Computed values

1. α-AlF$_3$(01-12) with one extra AlF$_3$ formula unit, ligand transfer F* + BBr3 → Br* + BFBr2, which hands Br to the added Al atom (originally bonded to 5 F), surface unit cell of 1.92 nm²: ωB97M-V//r²SCAN+rVV10 (remark: not checked against measurements) lowest bound-state energy found, referenced to the separated reactants -1.60 eV, reaction energy from the most strongly bound state found to the separated products 1.21 eV